Computed values

crystal	space group	case	theory	remark	result
P42/nmc tetragonal HfO₂, Fe on 6.25% of cation sites, compensating O vacancies on 1.56% of O sites	-	zero pressure, one Hf₃₀Fe₂O₆₃ SQS	HSE06	the same calculation in r2SCAN+rVV10 missed its lab check; the tetragonal cell is distorted, and is tetragonal only on average	average clamped static dielectric constant 29.7; smallest principal component of the clamped static dielectric tensor 19.2; intermediate principal low-frequency dielectric constant at constant strain, ionic plus electronic 28.3; maximum principal value of the clamped static dielectric tensor (constant strain) 41.6
non-crystalline HfO₂ with 6.7 surface OH groups per square nanometer	-	reaction Hf(NMe2)4 → HfC8H24N4(H)* (in which the surface's O-H bond parts, with what it took from the surface in brackets; Hf(NMe2)4 = tetrakis(dimethylamido)hafnium) at a full inhibitor layer of trimethoxy(propyl)silane (bound by Si(nPr)(OMe)3 + H* → SiC5H13O2* + CH4O; 2.5 per nm²), cell footprint 1.19 nm², gas pressure set to 10 Pa	transition-state theory on optB88-vdW//r2SCAN+rVV10	not checked against measurements; an unconfirmed saddle; one patch of a glass that a learned potential made; the product can fall back, so it assumes a further step that takes 1 s; with estimated vibrations	log10 of the net rate per site in s⁻¹ at 150 °C, ignoring competing reactions -19.6; log10 of the net rate per site in s⁻¹ at 250 °C, ignoring competing reactions -19.8; log10 of the net rate per site in s⁻¹ at 350 °C, ignoring competing reactions -20.0
bare Ru(0001) slab	-	reaction [C6H17N2Si]* + Ti(NMe2)4 → NMe2* + [C6H17N2Si]Ti(NMe2)3* (Ti(NMe2)4 = tetrakis(dimethylamido)titanium) at a full inhibitor layer of bis(dimethylamino)dimethylsilane (bound by SiMe2(NMe2)2 → SiC6H17N2* + ½ H2; 1.9 per nm²), less one molecule per cell,, cell footprint 1.57 nm², gas pressure set to 10 Pa	transition-state theory on r2SCAN+rVV10	not checked against measurements; from a constrained structure, not a true saddle; with estimated vibrations	log10(ν / s⁻¹) of the reaction out of the adsorbed state at 250 °C 8.1; log10 of the forward rate constant from the adsorbed state (s⁻¹) at 250 °C -15.2
Ir	Fm3̄m, cubic	shear plane (111), shear direction [112̄], isotropic tension held at 2 GPa, remaining stresses relaxed, with the hydrostatically expanded crystal as the stress and strain reference	PBEsol	past the first instability in r2SCAN	Cauchy shear stress τ under 12.2% shear deformation 19.4 GPa; Cauchy shear stress τ under 14% shear deformation 20.1 GPa; Cauchy shear stress τ under 15.2% shear deformation 20.3 GPa; Cauchy shear stress τ under 17.5% shear deformation 19.8 GPa; Cauchy shear stress τ under 21% shear deformation 15.7 GPa
gas-phase dissociative ionization e⁻ + CHCl=CHCl → CHClCCl⁺ + H + 2 e⁻	-	parent molecule: (Z)-1,2-dichloroethylene	ωB97M-V//ωB97X-D3(BJ)	-	thermodynamic threshold energy at 0 K 13.21 eV
amorphous form of InGaZnO₄	-	In atom (neighbours O at 2.13, 2.16, 2.17, 2.17, 2.18 and 2.20 Å; nearest metal In at 3.09 Å; 4.69 Å from the defect) at an O vacancy (charge +1; the missing O was bonded to 3 In and 1 Ga; nearest metals In at 2.0 Å, In at 2.1 Å, In at 2.4 Å, Ga at 2.4 Å and Ga at 2.9 Å)	LAK on r2SCAN geometries	not checked against measurements; a learned potential made the glass; the isotropic part lacks core polarization; this form is never the stable one in HSE06	A_iso(¹¹⁵In) 84.0 MHz; smallest-magnitude eigenvalue of the In-115 hyperfine matrix 80.0 MHz; ¹¹⁵In hyperfine interaction along the principal axis of second-strongest coupling 81.0 MHz; largest-magnitude principal value of the ¹¹⁵In hyperfine tensor 90.0 MHz
an isolated pair of neutral F and K atoms	-	lowest electronic state found, spin-unrestricted	scalar-relativistic r2SCAN	-	net number of unpaired electrons at 1.6 Å 0.00; net number of unpaired electrons at 1.8 Å 0.00
Ge(001)-(2×1), bare except at the reaction site	-	reaction Cl* + H* → HCl(g) (recombinative desorption) at the two atoms of one dimer (Ge-Cl and Ge-H), slab model with a 2.56 nm² lateral cell	r2SCAN+rVV10	this method missed its lab check on barriers	activation energy 1.64 eV; E_b,rev referenced to the adsorbed products 0.01 eV; maximum uphill energy along the full pathway through desorption, from any state to any later one 1.95 eV
amorphous In-Ga-Zn oxide (In:Ga:Zn = 1:3:2)	-	O atom (of a hydroxyl; neighbours Ga at 1.89 Å (which has 4 O), Zn at 2.19 Å (5 O); H at 0.966 Å; 0.97 Å from the defect) at interstitial H (charge -1; as a hydroxyl; nearest metals Ga at 2.4 Å, Zn at 2.7 Å, Ga at 2.9 Å, In at 3.1 Å and In at 3.2 Å)	r2SCAN	such values missed their lab check; a learned potential made the glass; metals trap two of the electrons, and in HSE06 such forms are almost never as stable as charge +1; includes a lasting rearrangement of the glass	C_Q (e²qQ/h) of ¹⁷O -6.97 MHz; asymmetry η_Q of the quadrupole coupling tensor 0.69
monoclinic Ga₂O₃	-	(N(O)–N(O)) defect complex, charge -1, spin 1/2, on the O site with 3 Ga at a mean 1.87 Å and the O site with 3 Ga at a mean 1.87 Å, about C2h symmetry, nucleus: O with 3 Ga at 1.82 to 1.94 Å, 3.07 Å from the atom with the most spin, mean of 4 alike	HSE06	this charge is never the stable one	smallest-magnitude principal value of the ¹⁷O hyperfine tensor 0.97 MHz; ¹⁷O A-tensor eigenvalue of intermediate magnitude 1.05 MHz; ¹⁷O A-tensor eigenvalue of largest magnitude 1.32 MHz; core-polarization contribution to the ¹⁷O isotropic hyperfine coupling constant -0.07 MHz
H₃PO₄-mediated hydrolytic cleavage of the Si–Si bond of the silicon model cluster SiH(SiH₃)(OH)-SiH₃ in water	-	1 M etchant, 3 more waters treated explicitly, associative channel	r2SCAN-D4/SMD//B3LYP-D4	this method missed its lab check; the change with temperature is unreliable	per-bond log10 TST rate (rate in s⁻¹) for 1 M etchant at T = 80 °C -3.8; per-bond log10 TST rate (rate in s⁻¹) for 1 M etchant at T = 160 °C -2.7
AlH(N(CH₃)₂)2 adsorbed on the mixed Al/Co termination of CoAl(110)	-	-	optB88-vdW//rev-vdW-DF2	the same calculation in rev-vdW-DF2 missed its lab check on binding energies; some starts fell apart, so it may be short-lived	harmonic free energy of adsorption at 10 Pa and 200 °C -1.76 eV; harmonic free energy of adsorption at 10 Pa and 300 °C -1.45 eV; harmonic free energy of adsorption at 10 Pa and 400 °C -1.15 eV
gaseous RuBr4	-	name: ruthenium tetrabromide	binary-encounter-Bethe (BEB) theory on Hartree-Fock orbitals with an ωB97M-V threshold	not checked against measurements; Hartree-Fock's electronic state may differ from DFT's	maximum total electron ionization cross section σ_max 19.5 Å²; energy of the electron-impact ionisation cross-section maximum 66 eV
bare, unpassivated (0001) surface of the α polymorph of Al₂O₃	-	surface Al atom (bonded to 5 O; 1.5 Å below the adsorbate-free surface's top heavy atom) beside reacted SiHMe3 (split into C2H7Si (on Al and O) and CH3 (on Al)), adsorbed at an areal density of 0.73/nm²	HSE06 ΔSCF on r2SCAN+rVV10 geometries	its lab check passed, but had no case like this; its calibration, in a metal, may not carry over; other products may be lower	E_B(Al 2p3/2) (adsorbate-free surface E_vac = 0, calibrated to one experimental line) 78.87 eV
threefold-coordinated Si atom with one dangling bond and three Si neighbours, near the interface between HfO₂ and Si(001)	-	0.6 Å into the silicon from its upper (001) interface with HfO₂ (interface 1)	HSE06	one site in one model	net spin moment, q = 0 1 Bohr magnetons; d_min of the Si atom (bond to Si, q = 0) 2.335 Å; Q(Si) from IAO analysis, charge state 0 -0.06 e; largest Hirshfeld atomic magnetic moment, on Si, in charge state 0 0.55 Bohr magnetons
the aqueous conversion of [LaF3(OH)(H2O)3]⁻ (capped octahedral, singlet) to [LaF3(OH)(H2O)3]⁻ (capped trigonal prismatic, singlet)	-	-	ωB97M-V/SMD//B3LYP-D4 with 12 explicit outer waters and a learned potential's vibrations	not checked against measurements; unsure by about 10 kJ/mol	standard Gibbs energy difference (products − reactants) at 25 °C 5.0 kJ mol⁻¹